Calculated properties

crystal, space group, functional, shear modulus [GPa], Young's modulus [GPa], observed
Ni₂ZrO₄, Fd-3m, r2SCAN+U, 52, 142, -
TaW₄Si₁₀, I4/mmm, r2SCAN meta-GGA, 193, 451, -
Th3Si4, Immm, r2SCAN meta-GGA, 52, 135, -
Ca₃C₃Br₂, Cmcm, r2SCAN meta-GGA, 27, 71, -
Ag₂Zn(CO₃)₂, R-3, r2SCAN+rVV10, 22, 61, -
ThNiSi, I41md, r2SCAN meta-GGA, 42, 113, -
Ca2RuH6, Fm-3m, r2SCAN meta-GGA, 45, 108, -
Mn₅Ti(PO₄)₆, P2₁, r2SCAN+U, 43, 100, -
BaZn, Pm-3m, r2SCAN meta-GGA, 16, 39, -
Mn₄N₃, P4/mmm, r2SCAN meta-GGA, 95, 236, -
Sr2CoN2, I4/mmm, r2SCAN meta-GGA, 42, 106, -
fluorite-type SrCl₂, Fm-3m, r2SCAN meta-GGA, 15.1, 40, "shear modulus 14.34 GPa (fluorite, 300 K, Hill average of single-crystal constants, pulse ultrasonic elastic constants)"